Compound, Symmetry, System, Theory, Remark, Result
Mo4Si2CN, P-3m1, -, PBEsol, without LO-TO splitting, highest phonon wavenumber at q = 0 (without LO–TO splitting) 609 cm^-1
Al3Ru2Ti, P4/mmm, -, PBEsol, -, V/N 14.1 Å³ per atom
SnAg2CdS4, I-4, -, PBEsol, without LO-TO splitting, highest phonon wavenumber at q = 0 (without LO–TO splitting) 324 cm^-1
Rh5Mg, R32, (0001)-plane biaxial strain: -2.4%, HSE06, -, electronic density of states near the Fermi level (within about 0.2 eV) 0.923 states/eV per atom; E_strain 22.86 meV per atom; half-trace of the in-plane stress tensor (compression negative) -11.46 GPa
Mo3N2, R-3m, -, LDA, -, electronic density of states near the Fermi level (within about 0.2 eV) 0.542 states/eV per atom
Hf6C2O, P-31m, -, MS-B86bl, -, V/N 15.7 Å³ per atom
PdV2, Fd-3m, -, PBEsol, -, ν (Hill average) 0.332; isotropic aggregate VP 5.841 km s⁻¹; vt (polycrystal) 2.929 km s⁻¹; Debye temperature derived from elastic moduli 412.4 K
Cu4AgTi, F-43m, +1.5% [001]/[110] shear strain, PBEsol, without LO-TO splitting, highest phonon wavenumber at q = 0 (without LO–TO splitting) 367 cm^-1
KRbNaAs, F-43m, -, WC, -, calculated band gap Eg 0.00 eV
AgYSeS, P3m1, -, HSEsol, -, V/N 24.0 Å³ per atom
PtIr2Ti3, P4/mmm, (001)-plane biaxial strain: +1.2%, PET-OMAD-S (machine-learned potential), -, V/N 14.9 Å³ per atom
SnIn2AgAu2, P-4m2, (001)-plane biaxial strain: -1.5%, PET-OMAD-S (machine-learned potential), -, lowest optical-branch frequency at the BZ center (negative for an imaginary mode) 36.36 cm^-1
B3N2P, I-4m2, uniaxially strained by +4.5% along [100], HSE06@PBE, -, calculated direct band gap 2.217 eV
Ti2Ge, Fmmm, -, LDA, -, electronic density of states near the Fermi level (within about 0.4 eV) 0.902 states/eV per atom
WTi5C3, P3m1, -, r2SCAN, -, E_form -0.67 eV per atom
VTl2F4, I4/mmm, +1.6% biaxial strain in the (001) plane, HSE06, -, max. atomic spin moment ms 2.424 μ_B; E_strain 2.619 meV per atom; half-trace of the in-plane stress tensor (compression negative) 1.422 GPa
ordered Ta2Si0.75Ge0.25, P422, -, r2SCAN, -, E_form -0.54 eV per atom
SnTa2, I4/mmm, -, PBEsol, -, electronic density of states near the Fermi level (within about 0.2 eV) 0.450 states/eV per atom; Fermi velocity averaged over the Fermi surface 5.039 10⁵ m/s
C7Si9, R3m, -, HSE06, -, calculated band gap Eg 0.00 eV
Nb4TaC2N3, P-6m2, -, HSEsol, -, electronic density of states near the Fermi level (within about 0.2 eV) 0.319 states/eV per atom
Sr2AlNbO6 (strontium aluminum niobate), P4/mmm, -, SCAN+rVV10, -, V/N 11.9 Å³ per atom
MoCo2VTa2, C2/m, -, r2SCAN+rVV10, -, electronic density of states near the Fermi level (within about 0.2 eV) 1.171 states/eV per atom
GaAl2In3P6, C2/m, -, PBEsol, -, electronic density of states near the Fermi level (within about 0.4 eV) 0.456 states/eV per atom; Γ-point frequency of the computational cell's topmost phonon branch 295.7 cm^-1; mixing energy relative to InAlP2 and InGaP2 in the R-3m structure 1.065 meV per atom
AlGa3P2As2, Pmm2, under 1 GPa pressure, PBEsol, -, lowest optical-branch frequency at the BZ center (negative for an imaginary mode) 67.53 cm^-1